First-principles data

r2SCAN+D3(BJ) gives C6Br4O6Ru2 (C2/m, #12) (strained +1.2% in shear between [100] and [010]) (remark: doubtful) an electron effective mass of 3.26 m_e. DFT-r2SCAN gives RbAg3S2 (C2/m, #12) an electron effective mass of 0.23 m_e. LMBJ predicts that 4H-GeC (-3% [0001] uniaxial strain) has an electron effective mass of 0.38 m_e. rMGGAC predicts that cubic CaSiO3 perovskite (Pm-3m) (remark: doubtful: the run may have ended in a false, metastable or unconverged electronic or spin state) has an electron effective mass of 0.39 m_e. MS0 predicts that Sn2SeTe (Cm) (+0.5% uniaxial strain along [100]) (remark: doubtful: the gap is so narrow that the bands may be inverted) has an electron effective mass of 0.17 m_e. DFT-PBEsol predicts that InAl5Sb6 (Pm, #6) (biaxially strained by +1% in the (001) plane, cell otherwise fixed) (remark: doubtful: the result may have an error that comes from the set-up or the analysis) has an electron effective mass of 0.15 m_e. DFT-HSE06 predicts that Ba2Si3O8 (P2_1, #4) has an electron effective mass of 0.46 m_e. DFT (LDA) predicts that C6H14O5 (C2, #5) has an electron effective mass of 3.16 m_e. DFT-r2SCAN gives Ag5Se2Cl (C2/m, #12) (biaxially strained by +2.4% in the (001) plane, cell otherwise fixed) an electron effective mass of 0.23 m_e. LAK gives R-Nb2O5 (C2/m) (-1% biaxial strain in the (010) plane) an electron effective mass of 0.65 m_e. Measurements on unstrained Nb2O5 (phase not stated) find an electron mass of 3 m_e (density-of-states). DFT (LDA) predicts that CdZn4Se3Te2 (Cm, #8) ((001) biaxial strain, ε = +1.6%) has an electron effective mass of 0.05 m_e. DFT-r2SCAN predicts that SrSnP2O8 (C2/m) has an electron effective mass of 0.63 m_e. DFT-PBEsol predicts that Ga2Se2Te (I4_1md, #109) (biaxially strained by +1.5% in the (001) plane, cell otherwise fixed) (remark: doubtful) has an electron effective mass of 0.38 m_e. DFT-PBEsol gives Cd5Pb2Se7 (R3m, #160) an electron effective mass of 0.17 m_e. HSE06+D3 predicts that SiSe2 (P-3m1) has an electron effective mass of 0.32 m_e. DFT-r2SCAN gives Ca4Mg2As2BiSb (Cm) (+1% uniaxial strain along [001], other dimensions held) an electron effective mass of 0.34 m_e. GLLB-SC gives PbMg2Se2Te (Immm, #71) (+0.75% [001] uniaxial strain) an electron effective mass of 0.36 m_e. mBJ predicts that Mg7S5Se2 (R-3m, #166) ((0001) biaxial strain, ε = -1.6%) has an electron effective mass of 0.37 m_e. HSE12s predicts that MnNiTe2O8 (P-3m1, #164) (remark: doubtful: the run may have ended in a false, metastable or unconverged electronic or spin state) has an electron effective mass of 1.11 m_e. DFT-PBEsol gives Li2Ba2SbBi (P-6m2, #187) (strained +1.5% in shear between [0001] and [11-20]) (remark: doubtful) an electron effective mass of 0.32 m_e. OFR2 gives C14H14NiO16 (P-1, #2) an electron effective mass of 2.60 m_e. DFT-HSE06 gives InAl3BN5 (Cm, #8) an electron effective mass of 0.35 m_e. DFT-HSE06 gives Be2Mg3Se2Te3 (R3m, #160) ((0001) biaxial strain, ε = -2%) an electron effective mass of 0.23 m_e. DFT-PBEsol gives CaSb2O4 (I4/mmm, #139) an electron effective mass of 0.29 m_e. vdW-DF2 predicts that SrPdSb2O6 (R3, #146) has an electron effective mass of 1.27 m_e. rVV10 gives litharge (PbO) (-2% [100] uniaxial strain) an electron effective mass of 0.30 m_e. DFT-PBEsol predicts that Ag3AsS4 (Pmn2_1, #31) ((100) biaxial strain, ε = +2%) (remark: doubtful: the gap is so narrow that the bands may be inverted) has an electron effective mass of 0.08 m_e. DFT-r2SCAN gives LaTiNO2 (I2_12_12_1, #24) ((001) biaxial strain, ε = +1%) an electron effective mass of 1.01 m_e. DFT (LDA) predicts that Rb2Ga2As2O (C2/m, #12) has an electron effective mass of 0.25 m_e. DFT (LDA) gives α-B2O3 (P3121) (+3% uniaxial strain along [0001], other dimensions held) an electron effective mass of 1.60 m_e. r2SCAN+D3(BJ) gives S (C2/c) (at 8 GPa) an electron effective mass of 0.60 m_e. DFT-HSE06 predicts that Pb2ZrSnO6 (Pmm2, #25) (biaxially strained by +2% in the (001) plane, cell otherwise fixed) has an electron effective mass of 0.37 m_e.